amorphous In-Ga-O with In:Ga = 1:5, O atom (neighbours Ga at 1.85 Å (which has 5 O), Ga at 1.88 Å (5 O), Ga at 1.94 Å (4 O); 2.62 Å from the defect) at an O vacancy (charge 0; the missing O was bonded to 3 Ga; nearest metals Ga at 1.5 Å, Ga at 1.6 Å, Ga at 2.1 Å, Ga at 3.3 Å and Ga at 3.4 Å) | LAK on r2SCAN geometries (remark: such values missed their lab check; a learned potential made the glass) | quadrupole coupling C_Q of ¹⁷O: 5.57 MHz | field-gradient asymmetry η: 0.46
Ga2O3 in the amorphous phase, O atom (bonded to 3 Ga; 2.32 Å from the defect) at an O vacancy (charge +2; the missing O was bonded to 4 Ga; nearest metals Ga at 2.0 Å, Ga at 2.1 Å, Ga at 2.5 Å, Ga at 2.7 Å and Ga at 3.1 Å) | r2SCAN meta-GGA (remark: such values missed their lab check; a learned potential made the glass) | quadrupole coupling C_Q of ¹⁷O: 3.64 MHz | field-gradient asymmetry η: 0.21
amorphous In-Zn oxide (In:Zn = 1:3), O atom (bonded to 1 In and 3 Zn; 2.62 Å from the defect) at an O vacancy (charge 0; the missing O was bonded to 1 In and 3 Zn; nearest metals Zn at 1.8 Å, Zn at 1.9 Å, In at 2.2 Å, Zn at 2.8 Å and Zn at 3.4 Å) | LAK on r2SCAN geometries (remark: such values missed their lab check; a learned potential made the glass) | quadrupole coupling C_Q of ¹⁷O: -1.60 MHz
amorphous indium gallium zinc oxide with an atomic ratio of In:Ga:Zn = 4:1:1, O atom (bonded to 3 In; 3.83 Å from the defect) at an O vacancy (charge +2; the missing O was bonded to 3 In; nearest metals In at 2.3 Å, In at 2.4 Å, In at 2.8 Å, In at 3.6 Å and In at 3.6 Å) | HSE06 on r2SCAN geometries (remark: such values missed their lab check; a learned potential made the glass; includes a lasting rearrangement of the glass) | quadrupole coupling C_Q of ¹⁷O: 6.14 MHz
amorphous Ga-Zn-O with Ga:Zn = 1:2, O atom (bonded to 1 Ga and 3 Zn; 3.20 Å from the defect) at interstitial H (charge -1; as H on metal; nearest metals Zn at 1.6 Å, Zn at 1.7 Å, Ga at 2.7 Å, Zn at 3.0 Å and Ga at 3.5 Å) | LAK on r2SCAN geometries (remark: such values missed their lab check; a learned potential made the glass; usually not the lowest form at this charge; includes a lasting rearrangement of the glass) | quadrupole coupling C_Q of ¹⁷O: 2.55 MHz
amorphous In-Zn-O with In:Zn = 1:2, O atom (bonded to 4 Zn; 3.76 Å from the defect) at an O vacancy holding two H (charge +2; as one H on metal and a hydroxyl; the missing O was bonded to 1 In and 3 Zn; nearest metals Zn at 1.7 Å, In at 1.9 Å, Zn at 2.2 Å, Zn at 2.7 Å and In at 3.3 Å) | LAK on r2SCAN geometries (remark: such values missed their lab check; a learned potential made the glass) | quadrupole coupling C_Q of ¹⁷O: 1.81 MHz
amorphous In-Ga oxide (In:Ga = 2:1), O atom (bonded to 2 In and 1 Ga; to 2 In and 2 Ga without the defect; 3.25 Å from the defect) at interstitial H (charge +1; as a hydroxyl; nearest metals In at 2.6 Å, Ga at 2.6 Å, In at 2.7 Å, In at 2.8 Å and In at 3.5 Å) | HSE06 on r2SCAN geometries (remark: such values missed their lab check; a learned potential made the glass) | quadrupole coupling C_Q of ¹⁷O: 3.49 MHz
amorphous Ga-Zn-O with Ga:Zn = 5:1, O atom (bonded to 3 Ga; 2.82 Å from the defect) at an O vacancy (charge 0; the missing O was bonded to 3 Ga; nearest metals Ga at 1.5 Å, Ga at 1.7 Å, Ga at 2.4 Å, Ga at 3.1 Å and Ga at 3.4 Å) | LAK on r2SCAN geometries (remark: such values missed their lab check; a learned potential made the glass) | quadrupole coupling C_Q of ¹⁷O: 3.30 MHz
amorphous indium gallium zinc oxide with an atomic ratio of In:Ga:Zn = 10:1:1, O atom (bonded to 4 In at 2.07 to 2.30 Å), quenched, defect-free, sample ID 5 | HSE06 on r2SCAN geometries (remark: such values missed their lab check; a learned potential made the glass) | quadrupole coupling C_Q of ¹⁷O: -2.77 MHz
amorphous indium gallium zinc oxide with an atomic ratio of In:Ga:Zn = 2:3:1, O atom (bonded to 1 In and 2 Ga; 3.32 Å from the defect) at an O vacancy with one H 5.5 Å away (charge +1; as H on metal; the missing O was bonded to 1 In and 2 Ga; the metals nearest to the vacant site are Ga at 1.8 Å, Ga at 2.1 Å, In at 2.3 Å, Ga at 2.8 Å and Ga at 3.3 Å) | HSE06 on r2SCAN geometries (remark: such values missed their lab check; a learned potential made the glass) | quadrupole coupling C_Q of ¹⁷O: 4.90 MHz
amorphous In-Ga oxide (In:Ga = 1:2), O atom (bonded to 1 In and 2 Ga; 3.94 Å from the defect) at an O vacancy (charge +2; the missing O was bonded to 1 In and 2 Ga; nearest metals In at 2.4 Å, Ga at 2.5 Å, Ga at 2.6 Å, Ga at 2.8 Å and Ga at 3.2 Å) | LAK on r2SCAN geometries (remark: such values missed their lab check; a learned potential made the glass; includes a lasting rearrangement of the glass) | quadrupole coupling C_Q of ¹⁷O: 4.91 MHz
amorphous indium gallium zinc oxide with an atomic ratio of In:Ga:Zn = 1:3:2, O atom (bonded to 2 In and 2 Zn; 2.92 Å from the defect) at an O vacancy (charge +2; the missing O was bonded to 1 In, 2 Ga and 1 Zn; nearest metals In at 2.1 Å, Zn at 2.3 Å, Ga at 2.4 Å, Ga at 2.4 Å and In at 2.8 Å) | HSE06 on r2SCAN geometries (remark: such values missed their lab check; a learned potential made the glass) | quadrupole coupling C_Q of ¹⁷O: -1.66 MHz